wurtzite ZnO (No. 186), zinc-site sodium paired with zinc-site lithium (Na_Zn–Li_Zn), charge -1, spin 1/2, about C1 symmetry, nucleus: Zn with 4 O at 1.94 to 2.01 Å, 2.01 Å from the atom with the most spin
functional: r2SCAN on HSE06 geometries
remark: the isotropic part lacks core polarization
isotropic ⁶⁷Zn hyperfine coupling a: -18.4 MHz
axial ⁶⁷Zn hyperfine coupling b (A∥ = a + 2b): 2.75 MHz

sapphire (Al2O3), hydrogen in an interstitial position paired with aluminum-site zinc (H_i–Zn_Al), charge +2, spin 1, about C1 symmetry, nucleus: Zn with 3 O at 1.86 to 1.89 Å, part of the defect, 3.12 Å from the atom with the most spin
functional: r2SCAN on HSE06 geometries
remark: the isotropic part lacks core polarization
isotropic ⁶⁷Zn hyperfine coupling a: 0.23 MHz
axial ⁶⁷Zn hyperfine coupling b (A∥ = a + 2b): 0.06 MHz

InGaZnO4 (P2/m), Li on Zn's site next to interstitial F, Ga and Zn ordered in rows, charge -1, spin 1/2, about C1 symmetry, nucleus: Zn with 5 O at 1.97 to 2.12 Å, 2.12 Å from the atom with the most spin
functional: DD-PBE0 on HSE06 geometries
remark: the isotropic part lacks core polarization
isotropic ⁶⁷Zn hyperfine coupling a: -20.0 MHz
axial ⁶⁷Zn hyperfine coupling b (A∥ = a + 2b): 1.14 MHz

β-Ga2O3 (C2/m), Mg on Ga's site next to Zn on Ga's site, charge -1, spin 1/2, on the Ga site with 4 O at a mean 1.84 Å and the Ga site with 6 O at a mean 2.00 Å, about C1 symmetry, nucleus: Zn with 4 O at 1.89 to 1.99 Å, part of the defect, 1.99 Å from the atom with the most spin
functional: r2SCAN on HSE06 geometries
remark: the isotropic part lacks core polarization
isotropic ⁶⁷Zn hyperfine coupling a: -14.1 MHz
axial ⁶⁷Zn hyperfine coupling b (A∥ = a + 2b): -2.51 MHz